Simulation summary

Task: estimate the HSE06 ΔSCF on r2SCAN+rVV10 geometries result for a surface Al atom (bonded to 4 O, and to O of the adsorbate; 1.7 Å below the adsorbate-free surface's top heavy atom) beside intact adsorbed AlMe2(OiPr) on amorphous Al2O3 with 7.2 OH per nm² (coverage 0.90 per nm²) (remark: its lab check passed, but had no case like this; one small patch, and a learned potential made the glass; the surface is metastable, as it has a lower form; a bond of the surface opens).
Answer: core-level Al 2p3/2 binding-energy shift (relative to the substrate's own line) 0.61 eV

Task: estimate the r2SCAN ΔSCF on r2SCAN+rVV10 geometries result for a surface Al atom (bonded to 6 Ru and 2 Al, and to O of the adsorbate; 0.1 Å above the adsorbate-free surface's top heavy atom) beside intact adsorbed CF3COOH on clean RuAl(110) slab (coverage 1.00 × 10¹⁴ cm⁻²) (remark: its lab check passed, but had no case like this).
Answer: core-level Al 2p3/2 binding-energy shift (relative to the substrate's own line) 0.68 eV, initial-state part of the Al 2p3/2 shift (relative to the substrate's own line) 0.75 eV and final-state (screening) part of the Al 2p3/2 shift (relative to the substrate's own line) -0.07 eV

Task: estimate the r2SCAN ΔSCF on r2SCAN+rVV10 geometries result for a surface Al atom (bonded to 6 Ni and 4 Al, and to I of the adsorbate; 0.1 Å above the adsorbate-free surface's top heavy atom; one of 2 alike) beside intact adsorbed TiI4 on clean NiAl(110) slab (coverage 1.08 × 10¹⁴ cm⁻²) (remark: its lab check passed, but had no case like this; at best metastable, as a reacted form is lower).
Answer: core-level Al 2p3/2 binding-energy shift (relative to the substrate's own line) 0.27 eV, initial-state part of the Al 2p3/2 shift (relative to the substrate's own line) 0.47 eV and final-state (screening) part of the Al 2p3/2 shift (relative to the substrate's own line) -0.20 eV

Q: What does PBEsol ΔSCF on r2SCAN+rVV10 geometries give for a surface Al atom (bonded to 3 N, and to O of the adsorbate; 0.1 Å below the adsorbate-free surface's top heavy atom) beside intact adsorbed MeOH on bare AlN(10-10) (coverage 1.08 per nm²) (remark: its lab check passed, but had no case like this; at best metastable, as a reacted form is lower)?
A: The core-level Al 2p3/2 binding-energy shift (relative to the substrate's own line) is 0.61 eV.